Calculated properties

We ran PBEsol on CrNi6Sb in P4/mmm and found that its energy of formation is -0.08 eV/atom.
When CuAuAgIn in F-43m is calculated with r2SCAN, the energy of formation is -0.02 eV/atom.